* CoAgK2H6 (P-3m1), neutral H monovacancy (VH), 30-atom supercell: MS-PBEl net magnetic moment of the simulation cell (spin only) 1 μB, largest local magnetic moment (spin contribution) 0.704 μB
* H4CdCN2OCl2 (P-1), P substituting for O (PO), 1-in-4 replacement: r2SCAN+D3(BJ) net magnetic moment of the simulation cell (spin only) 1 μB, largest local magnetic moment (spin contribution) 0.371 μB
* A-site-ordered perovskite Cu3Fe4LaO12, neutral O monovacancy (VO), 40-atom supercell: HSE06 (remark: doubtful) net magnetic moment of the simulation cell (spin only) 30 μB, largest local magnetic moment (spin contribution) 4.046 μB
* Ba2AuInO4 (P4/mmm), Cd substituting for In, 1 in 4: r²SCAN (remark: doubtful: the moment doesn't fit the electron count, so bands are partly filled on this k-mesh) net magnetic moment of the simulation cell (spin only) 0.778 μB, largest local magnetic moment (spin contribution) 0.074 μB
* Cu2O (Pn-3m), As substituting for Cu (AsCu), 1-in-16 replacement: optB86b-vdW+U (remark: doubtful: the moment doesn't fit the electron count, so bands are partly filled on this k-mesh) net magnetic moment of the simulation cell (spin only) 1.85 μB, largest local magnetic moment (spin contribution) 0.403 μB
* PtCoIr (I4mm), Mn substituting for Ir (MnIr), 1-in-18 replacement: SOGGA (remark: doubtful) net magnetic moment of the simulation cell (spin only) 2.328 μB
* CaSbO4 (P-1), Cl substituting for O (ClO) (site 2 of 4), 1-in-16 replacement: PBEsol net magnetic moment of the simulation cell (spin only) 1 μB, largest local magnetic moment (spin contribution) 0.148 μB
* In2Ga6AsSe7 (P1), middle pair: SCAN+rVV10 net magnetic moment of the simulation cell (spin only) 0.000 μB, largest local magnetic moment (spin contribution) 0.000 μB
* wurtzite MgSe (P6_3mc), Re substituting for Mg (ReMg), 1-in-36 replacement: vdW-DF (remark: doubtful: the run may have ended in a false, metastable or unconverged electronic or spin state) net magnetic moment of the simulation cell (spin only) 1 μB, largest local magnetic moment (spin contribution) 0.686 μB
* Zn2Cu2Sr3Sb4 (P-3m1), Ga substituting for Zn (GaZn), 1-in-6 replacement: r2SCAN+D3(BJ)-ATM (remark: doubtful) net magnetic moment of the simulation cell (spin only) 0.333 μB, largest local magnetic moment (spin contribution) 0.045 μB
* Zn4Mg3S2Se5 (R3m), neutral Mg monovacancy (VMg) (next to 3 S and 1 Se), 42-atom supercell: LDA net magnetic moment of the simulation cell (spin only) 0.000 μB, largest local magnetic moment (spin contribution) 0.000 μB
* Mg2SiO4 (Cmc21), Co substituting for Mg (6-fold site), 8.33% Co: r²SCAN net magnetic moment of the simulation cell (spin only) 3 μB, largest local magnetic moment (spin contribution) 2.568 μB
* Al3InN3P (Pm), neutral Al monovacancy (VAl) (site 1 of 3), 32-atom supercell: PBEsol+SOC net magnetic moment of the simulation cell (spin only) 1 μB, largest local magnetic moment (spin contribution) 0.402 μB, maximum magnitude of the site-projected orbital moment 0.000 μB
* TlSe-type GaInTe2 (I4/mcm), Co substituting for Ga (CoGa), 1-in-8 replacement: r2SCAN+rVV10 (remark: doubtful: the moment doesn't fit the electron count, so bands are partly filled on this k-mesh) net magnetic moment of the simulation cell (spin only) 3.019 μB, largest local magnetic moment (spin contribution) 2.331 μB
* LiHAlPO5 (P-1), neutral Al monovacancy (VAl) (site 2 of 2), 36-atom supercell: HSE06 net magnetic moment of the simulation cell (spin only) 3 μB
* AlGa6P5As2 (Cm), neutral As monovacancy (VAs) (site 1 of 2), 42-atom supercell: LDA (remark: doubtful) net magnetic moment of the simulation cell (spin only) 0.040 μB, largest local magnetic moment (spin contribution) 0.011 μB